First-principles data

tetragonal Fe₅Ir in #123 by r²SCAN => magnetization M 2.46 μB per atom
Ti2Cu3Al in Cmmm, (100) surface, 8.3 Å film by BEEF-vdW => magnetization M 0.32 μB per atom
rutile VO2 in P42/mnm, (110) surface, 12.8 Å film by PBEsol => magnetization M 0.33 μB per atom
MnAl₄, (110)-oriented film, film thickness ~9 Å, {210}-oriented with respect to the parent cubic axes, Ga in place of the outermost Al by optPBE-vdW => magnetization M 0.35 μB per atom